ZrRh₅P (#123) / r²SCAN / product of resistivity and electron mean free path along the least favourable axis 12.4 ×10⁻¹⁶ Ω m²
Zr₂Pd₂Al (#127) / r²SCAN / L* 79 / redness (a*) 0.00 / CIELAB b* -1 / CIE 1976 a,b chroma 1
Y₂CrC₂ (#12) / r²SCAN / single-crystal elastic constant C46 -9.6 GPa
BaY₃F₁₁ (#51) / r²SCAN / volume 20 Å^3/atom